Calculated properties

## amorphous ternary oxide containing indium and zinc in a mole ratio of 1 to 5, O atom (bonded to 4 Zn; 3.49 Å from the defect) at interstitial H (charge -1; as a hydroxyl; nearest metals Zn at 2.4 Å, Zn at 2.6 Å, Zn at 2.7 Å, Zn at 2.9 Å and Zn at 3.0 Å)
r²SCAN results
remark: not checked against measurements; a learned potential made the glass; it may ionize in a larger cell; metals trap two of the electrons, and in HSE06 such forms are almost never as stable as charge +1; without the cell's charged background, about 0.2 eV higher per unit of positive charge; with the core hole its sign may differ
ΔE_B(O 1s, initial state) with respect to the pristine-film O average: 0.24 eV
initial-state contribution to the O 1s binding energy shift, referenced to the same atom with no defect present: 0.08 eV

## amorphous Ga-Zn oxide (Ga:Zn = 1:5), Ga atom (bonded to 4 O; 3.04 Å from the defect) at an O vacancy holding one H (charge -1; as H on metal; the missing O was bonded to 4 Zn; nearest metals Zn at 1.6 Å, Zn at 1.8 Å, Zn at 1.8 Å, Zn at 2.5 Å and Zn at 3.4 Å)
LAK on r2SCAN geometries results
remark: such values missed their lab check; a learned potential made the glass; metals trap two of the electrons, and in HSE06 such forms are almost never as stable as charge +1
quadrupole interaction constant C_Q of the ⁷¹Ga nucleus: 18.1 MHz